{"compound": "Sr2LaO3", "space_group": "I4/mmm, tetragonal", "method": "r²SCAN+rVV10", "shear modulus [GPa]": 62, "Young's modulus [GPa]": 158}
{"compound": "ScZrN", "space_group": "P-6m2, hexagonal", "method": "r2SCAN", "shear modulus [GPa]": 68, "Young's modulus [GPa]": 172}
{"compound": "CuFe2Se3", "space_group": "Pnma, orthorhombic", "method": "r2SCAN", "shear modulus [GPa]": 21, "Young's modulus [GPa]": 55}
{"compound": "NiMnF6", "space_group": "R-3, rhombohedral", "method": "r²SCAN+U", "shear modulus [GPa]": 40, "Young's modulus [GPa]": 90}
{"compound": "NiTh2Te6", "space_group": "Pm", "method": "r2SCAN", "shear modulus [GPa]": 26, "Young's modulus [GPa]": 67}
{"compound": "ordered LiIn0.5Ga0.5Te2", "space_group": "I-4, tetragonal", "method": "r²SCAN+rVV10", "shear modulus [GPa]": 13, "Young's modulus [GPa]": 34}
{"compound": "Co4Be17Al3", "space_group": "I-42m", "method": "r2SCAN", "shear modulus [GPa]": 158, "Young's modulus [GPa]": 356}
{"compound": "MoTc2C2", "space_group": "P63/mmc, hexagonal", "method": "r2SCAN", "shear modulus [GPa]": 226, "Young's modulus [GPa]": 561}
{"compound": "BaZn2Ga2", "space_group": "I4/mmm, tetragonal", "method": "PBEsol", "shear modulus [GPa]": 35, "Young's modulus [GPa]": 88}
{"compound": "Ca2ScNbO6", "space_group": "R3, rhombohedral", "method": "r2SCAN", "shear modulus [GPa]": 79, "Young's modulus [GPa]": 203}
{"compound": "LaOSe", "space_group": "Cmce, orthorhombic", "method": "r2SCAN", "shear modulus [GPa]": 41, "Young's modulus [GPa]": 107}
{"compound": "Sr3LaTi4N8", "space_group": "P21/m, monoclinic", "method": "r2SCAN", "shear modulus [GPa]": 57, "Young's modulus [GPa]": 150}
{"compound": "PtTiO4", "space_group": "Cmmm", "method": "r²SCAN+U", "shear modulus [GPa]": 95, "Young's modulus [GPa]": 254}
{"compound": "Cu6Mn13Al5Te24", "space_group": "C222", "method": "r²SCAN+rVV10", "shear modulus [GPa]": 15, "Young's modulus [GPa]": 41}
{"compound": "β-magnesium hydride", "space_group": "Pa-3, cubic", "method": "r2SCAN", "shear modulus [GPa]": 42, "Young's modulus [GPa]": 102}
{"compound": "Y3AlC3", "space_group": "Pnma, orthorhombic", "method": "r2SCAN", "shear modulus [GPa]": 55, "Young's modulus [GPa]": 143}
{"compound": "YMgSi", "space_group": "P63/mmc, hexagonal", "method": "r2SCAN", "shear modulus [GPa]": 46, "Young's modulus [GPa]": 112}
{"compound": "FeB-type hafnium monoboride", "method": "r2SCAN", "shear modulus [GPa]": 175, "Young's modulus [GPa]": 407}
{"compound": "Be16BC7", "space_group": "Fm-3m, cubic", "method": "r2SCAN", "shear modulus [GPa]": 214, "Young's modulus [GPa]": 472}
{"compound": "PrFeOS2", "space_group": "Pbcm, orthorhombic", "method": "r2SCAN", "shear modulus [GPa]": 22, "Young's modulus [GPa]": 61}
{"compound": "Mg3VO4", "space_group": "R-3m, rhombohedral", "method": "r²SCAN+U", "shear modulus [GPa]": 128, "Young's modulus [GPa]": 307}
{"compound": "MgAs2Se4", "space_group": "C2/m, monoclinic", "method": "r2SCAN", "shear modulus [GPa]": 10, "Young's modulus [GPa]": 26}
{"compound": "SrAg6Al4Ge2O12", "space_group": "C2/m", "method": "r2SCAN", "shear modulus [GPa]": 62}
{"compound": "TiVW2C4", "space_group": "P-3m1", "method": "r2SCAN", "shear modulus [GPa]": 209, "Young's modulus [GPa]": 519}